{"compound": "YSO", "space_group": "#64", "system": "neutral Y vacancy defect (Vac_Y), 36-atom supercell, referenced to the pure elements", "method": "LDA", "remark": "doubtful: it includes the strain energy of another functional's geometry", "formation energy [eV]": 9.70}